With one-shot HSE06 on r²SCAN+rVV10 orbitals and geometries, we obtain for a polar o-phase (Pca21) HfO<sub>2</sub> (111) film with 6 layers of metal ions and vacuum on both sides (polar axis c, with 1 × (OH⁻ added on the positive face and H⁺ added on the negative face), doped with 2 Al for Hf and 1 O vacancy per 45 Å² cell, dopants in the outermost cation layer at the polarization's positive face) (remark: not checked against measurements; includes a lasting rearrangement of the host) a solution energy relative to corundum and monoclinic HfO<sub>2</sub> of 0.344 eV per Al.
Calculations on 2H-WS<sub>2</sub>:Te (P63/mmc, 6.25% S-site substitution, [Te] = 2.3×10²¹ cm⁻³) (bulk layered crystal, periodic array of neutral dopants, at the undoped r2SCAN+rVV10 lattice, no spin-orbit coupling) with r²SCAN on r²SCAN+rVV10 geometries (remark: not checked against measurements) yield an energy of the conduction valley at 0.25 of the way from K to H relative to the band edge in the undoped host of 0.168 eV and a doping-induced change in the energy of the conduction valley at 0.25 of the way along K→H relative to the CBM of 0.157 eV.
Calculations on the reaction Si-H* + Ni(iPr-amd)2 → Si-Ni(iPr-amd)* + HiPr-amd (ligand exchange on a hydrogen-ended surface; iPr-amd = N,N'-diisopropylacetamidinato) on dimerized Si(100)-(2×1), θ(H) = 1 ML, one H on every dimer atom (1.18 nm² cell) with r²SCAN+rVV10 yield a Ni–Si distance for the bond formed in the reaction, in the product of 2.26 Å.
With r2SCAN, we obtain for a complex of substitutional Zr on the Ga site and an O self-interstitial (Zr<sub>Ga</sub>–O<sub>i</sub>) in beta-Ga<sub>2</sub>O<sub>3</sub> (charge +1, on the Ga site with 6 O at 1.94 to 2.07 Å and the O site with 3 Ga at 1.84 to 1.94 Å) (remark: such values missed their lab check, which had only other elements) a ΔE<sub>B</sub>(Ga 2p) w.r.t. perfect bulk (initial-state approx., 1 atom, 2.6 Å from defect center) of 0.75 eV, a ΔE<sub>B</sub>(Ga 2p) w.r.t. perfect bulk (initial-state approx., 1 atom, 2.8 Å from defect center) of 0.36 eV, a ΔE<sub>B</sub>(Ga 2p) w.r.t. perfect bulk (initial-state approx., 1 atom, 3.0 Å from defect center) of 0.52 eV and a ΔE<sub>B</sub>(Ga 2p) w.r.t. perfect bulk (initial-state approx., 1 atom, 3.9 Å from defect center) of 0.31 eV.